- a-In–Ga–Zn–O with cation ratio In:Ga:Zn = 1:1:2, O atom (bonded to 4 Zn; 2.79 Å from the defect) at an O vacancy with one H 3.1 Å away (charge -1; as H on metal; the missing O was bonded to 1 In, 1 Ga and 2 Zn; the metals nearest to the vacant site are In at 1.7 Å, In at 2.1 Å, Zn at 2.2 Å, Ga at 2.7 Å and Zn at 3.2 Å): HSE06 on r2SCAN geometries (remark: such values missed their lab check; a learned potential made the glass; metals trap two of the electrons, and in HSE06 such forms are almost never as stable as charge +1; includes a lasting rearrangement of the glass) quadrupole coupling C_Q of ¹⁷O -1.41 MHz